First-principles data

With PBE, we obtain for a (0001)-oriented A-La2O3 surface (6.2 Å film) a specific surface energy of 0.64 J/m2.
Calculations on a (110)-oriented surface of gupeiite (Fe3Si) (5.9 Å film) with MACE-MPA-0 (machine-learned potential) yield a specific surface energy of 2.20 J/m2.
Calculations on a (10-10)-oriented surface of Pt-Cu-Al compound Pt2CuAl6 [P-3m1] (7.2 Å film) with PBEsol (remark: doubtful: it includes the strain energy of another functional's geometry) yield a specific surface energy of 1.69 J/m2.
Calculations on a (10-10)-oriented Ru surface (4.7 Å film) with PBEsol yield a specific surface energy of 3.24 J/m2.